DFT results

* A15 IrTi<sub>3</sub> (space group Pm-3n, no. 223), neutral antisite Ti on the Ir sublattice, 32-atom cell: r²SCAN average outward movement of the atoms coordinating the defect site 0.074 Å, max. displacement of host atoms 0.075 Å
* cubic gallium antimonide(110), 4.3 Å film: GGA-PBE electron affinity 3.77 eV; vs lab value: electron affinity = 4.06 eV (single crystal, (110) face, photoelectric threshold minus gap)
* ordered In<sub>0.5</sub>Al<sub>0.5</sub>Sb (space group P-4m2, no. 115), neutral antisite In on the Al sublattice, 32-atom cell: PBE0 theoretical largest eigenvalue gap in the neighborhood of the Fermi level 2.132 eV, theoretical gap between the highest occupied and lowest unoccupied levels 2.132 eV
* W<sub>2</sub>Ta(001) (space group Fmmm, no. 69), 20.2 Å film: GGA-PBE density of states within about 0.2 eV of the Fermi energy 0.537 states/eV per atom
* Bi<sub>2</sub>Sb<sub>2</sub>Se<sub>3</sub>TeS<sub>2</sub> (space group Pm, no. 6): PBE+D3(BJ) average spacing between neighboring layers 9.509 Å
* Al<sub>3</sub>NiPt(11-20) (space group P3m1, no. 156), 4.1 Å film: r2SCAN+rVV10 work function φ 4.84 eV
* ordered BaSi<sub>1.75</sub>Ge<sub>0.25</sub> (space group C2, no. 5): GGA-PBEsol average distance between Ge and its 3 nearest neighbours 2.595 Å, average distance between Si and its 3 nearest neighbours 2.505 Å
* Mg4SnSiO8 (space group F-43m): GGA-PBEsol bulk modulus B<sub>0</sub> 160 GPa
* TiP-type zirconium monoarsenide, neutral H interstitial, 32-atom cell, Zr-rich: r²SCAN (remark: doubtful: it includes the strain energy of another functional's geometry) formation enthalpy 0.79 eV
* NbAsP, (100) slab, about 8 Å thick (on the ordered crystal's own axes): r²SCAN density of states within about 0.2 eV of the Fermi energy 0.336 states/eV per atom
* lithium fluoride (space group I4/mmm, no. 139), Cd incorporated on the Li sublattice, under +0.5% of biaxial strain in the (001) plane, 1 in 16: GGA-PBE ΔE<sub>sub</sub> 5.72 eV
* ordered Sc<sub>0.6</sub>Al<sub>0.4</sub>N(110) (space group I4/mmm, no. 139), 4.3 Å film: GGA-PBEsol VBM depth below vacuum 3.57 eV
* WNbO<sub>4</sub>(010) (space group Cmmm, no. 65), 14.2 Å film: GGA-PBE work function φ 4.94 eV
* Ga<sub>2</sub>NAs(11-20) (space group P3m1, no. 156), 7.3 Å film: WC (remark: doubtful: it includes the strain energy of another functional's geometry) surface energy γ 0.30 J/m2
* Co<sub>3</sub>Nb(0001) (space group P6<sub>3</sub>/mmc, no. 194), 6.2 Å film: GGA-PBE work function φ 4.92 eV
* Al<sub>2</sub>GaInO<sub>6</sub> (space group Cm, no. 8): HSE06@PBE theoretical bandgap energy 4.23 eV